| Formula | Space group | Method | Volume dependence of the magnetic moment, ∂ln m/∂ln V | Bulk modulus under hydrostatic loading [GPa] |
|---|---|---|---|---|
| rhombohedral Sn3CrSe6 | No. 146 | r2SCAN+rVV10 | 0.92 | 56.9 |